First-principles data

Calculations on an isolated neutral He–Te atom pair (pair energy minus the sum of the isolated-atom energies, lowest state found) with scalar-relativistic r2SCAN (remark: not checked against measurements) yield an interaction energy (2.4 Å apart) of 0.347 eV, an interaction energy (2.6 Å apart) of 0.185 eV, an interaction energy (2.8 Å apart) of 0.098 eV and an interaction energy (3 Å apart) of 0.051 eV.
With GGA-PBEsol, we obtain for the solute element Cu at the (110)-oriented free surface of W [Im-3m] (surface: vicinal (5 4 -1), unreconstructed, step direction: [1-11], terrace width: 11.6 Å, line density: 1 Cu per 8.2 Å of step, site: step foot, top layer, substituting W) a height above the unrelaxed step edge of -2.11 Å, an offset from the unrelaxed step edge towards the lower terrace of 1.44 Å and a shortest Cu-W distance of 2.67 Å.
With r2SCAN+rVV10, we obtain for a free-standing (0001) film of 9 cation layers cut from layered hexagonal (P63/mmc) AlN (indices defined for lattice constants 3.3, 3.3, 4.1 Å, nothing adsorbed) (remark: not checked against measurements) a surface stress along the cell's 3.29 Å edge (positive if tensile) of 4.58 N/m, a surface stress perpendicular to the cell's 3.29 Å edge (positive if tensile) of 4.58 N/m and a magnitude of the shear surface stress along the cell's 3.29 Å edge of 0.00 N/m.
With PBEsol ΔSCF on r2SCAN+rVV10 geometries, we obtain for an S atom (in C2H5S; bonded to C, and to 3 Ru of the surface) of the adsorbed product of the step EtSH → SEt* + H* (EtSH dissociates at a bond to H) on bare Ru(0001) slab (surface coverage 0.99 nm⁻²) (remark: not checked against measurements; the product may have lower forms) a core-level S 2p3/2 binding-energy shift (relative to S bonded to H and C in gaseous EtSH, after adding the adsorbate-free surface's work function) of -1.14 eV.
Calculations on polar orthorhombic (Pca21) HfO2 with Mg on 3.12% of the cation sites and compensating vacancies on 1.56% of the O sites ((001) film at -3% biaxial strain, one quasi-random Hf31MgO63 cell, lowest unconstrained path found for polarization reversal in 32 formula units) with LDA (remark: not checked against measurements; the path passes a structure below both polar states) yield a switching barrier of 28.8 meV per formula unit.
With r2SCAN+rVV10//rev-vdW-DF2, we obtain for chd adsorbed on Si-terminated hexagonal MoSi2(10-11) (chd: 1,3-cyclohexadiene) (remark: the same calculation in rev-vdW-DF2 missed its lab check) an adsorption energy (negative if bound) of -1.69 eV and a formation energy (against CH4(g) and H2(g)) of 5.71 eV.
Calculations on an O atom (bonded to 1 Ga and 2 Zn; 3.87 Å from the defect) at an O vacancy (charge +2; the missing O was bonded to 4 Zn; nearest metals Zn at 2.0 Å, Zn at 2.1 Å, Zn at 2.2 Å, Zn at 2.8 Å and Zn at 3.3 Å) in amorphous indium gallium zinc oxide with an atomic ratio of In:Ga:Zn = 1:1:4 with LAK on r2SCAN geometries (remark: such values missed their lab check; a learned potential made the glass) yield a quadrupole coupling C_Q of ¹⁷O of 3.61 MHz.
Calculations on nitrogen at the coincidence-site-lattice interface between iridium (111) and nitrogen-terminated TiN(111) (solute coverage 1 atom per 1.02 nm², 16:13 coincidence cell, 13.9° rotation, TiN strained 0.8% and 0.8%) with GGA-PBEsol (remark: the same calculation in r2SCAN missed its lab check; an idealized interface, with no sites tried inside the TiN) yield a Rice-Wang change in the work of separation per solute atom (negative if embrittling) (solute on the TiN fracture surface) of -0.84 eV.
With HSE06, we obtain for a Pb_Si center in β-Si3N4 (total magnetic moment 0 μB for q = 0 and 1 μB for q = -1) (remark: one charge is never the lowest (negative U)) a transition level above valence band (0/-1) of 4.01 eV and a transition level below conduction band (0/-1) of 1.76 eV.
With PBE0-D3(BJ)/SMD//B3LYP-D4, we obtain for Si–N bond cleavage by aqueous H2F3⁻ in the silicon nitride cluster model Si(OH)3-N(SiH3)2 (3 extra explicit H2O, [etchant] = 1 M, associative pathway) (remark: this method missed its lab check; the change with temperature is unreliable; ωB97M-V's Si-N barriers are far below those from measured etch rates) a log10 of the Eyring rate per bond in s⁻¹ (80 °C, 1 mol/L of etchant) of 2.3.
Calculations on the reaction O-H* + HfCl4 → O-HfCl3* + HCl at a full inhibitor layer of butyl(dimethylamino)dimethylsilane (bound by SiMe2(nBu)(NMe2) + H* → SiC6H15* + C2H7N; 2.1 per nm²), less one molecule per cell, on a-SiO2 with a surface OH coverage of 4.1 per nm² (supercell area 1.45 nm², p_gas = 10 Pa) with transition-state theory on rev-vdW-DF2//r2SCAN+rVV10 (remark: not checked against measurements; one patch of a glass that a learned potential made; the slab has a lower form; with estimated vibrations) yield a log10 of the net rate per site in s⁻¹, ignoring competing reactions (150 °C) of 2.5, a log10 of the net rate per site in s⁻¹, ignoring competing reactions (250 °C) of 1.9 and a log10 of the net rate per site in s⁻¹, ignoring competing reactions (350 °C) of 1.5.
With HSE06 ΔSCF on r2SCAN geometries, we obtain for a Ge_Ga-O_N pair in wurtzite GaN [P6_3mc] (charge 0, atom: Ge with 3 N at 1.99 to 2.00 Å, part of the defect) (remark: such values missed their lab check) a core-level Ge 2p binding-energy shift (relative to Ge on Ga's site at charge +1) of -1.99 eV.